{"formula": "AuCoS2", "sg": "R-3m, #166", "case": "Ni incorporated on the Co sublattice (NiCo), 1 in 7", "xc": "vdW-DF", "remark": "doubtful", "cell spin magnetic moment [μB]": 0.259, "largest single-site spin moment (m_max) [μB]": 0.133}
{"formula": "ZrV4Ru5", "sg": "P4/mmm, #123", "xc": "MACE-MPA-0 (machine-learned potential)", "bulk modulus B_0 [GPa]": 207}